Calculated properties

When MgGeO$_{3}$ (space group R32) is calculated with GGA-PBEsol (remark: doubtful: it includes the strain energy of another functional's geometry), the enthalpy of formation is -2.2 eV/atom. When MgGeO3 (phase not stated) is measured, the formation enthalpy is -1208.3 kJ/mol, or -2.5046 eV/atom (298 K).
We ran SevenNet-l3i5 (machine-learned potential) on corundum (Al$_{2}$O$_{3}$) and found that its enthalpy of formation is -3.0 eV/atom. Experimentally, it has a formation enthalpy of -1675.7 kJ/mol (α).
We ran DFT-LDA on Ti3CN2 (space group P-3m1) (remark: doubtful: it includes the strain energy of another functional's geometry) and found that its enthalpy of formation is -1.8 eV/atom.
We ran MACE-MPA-0 (machine-learned potential) on CoVP$_{2}$ (space group P6$_{3}$/mmc) and found that its enthalpy of formation is -0.6 eV/atom.